Calculated properties

We ran r2SCAN meta-GGA on hexagonal CNb<sub>2</sub>P in P6<sub>3</sub>/mmc, #194 (partner: Cu(111)) and found that its work of adhesion W<sub>ad</sub> on Cu(111) (r2SCAN) is 1.43 J m-2, its adhesion-to-cohesion ratio for contact with copper (111) at the r²SCAN level is 0.46 and its interface energy γ<sub>int</sub> with the (111) face of copper from r²SCAN is 2.04 J m-2. When Pnma SrRuO3(010) on Pm-3m PrHg(100) is calculated with r²SCAN+rVV10, the work per unit area to separate the interface into two free surfaces is 5.49 J m-2, the closest atomic contact across the interface is 2.28 Å and the V<sub>CPD</sub> is 1.56 eV.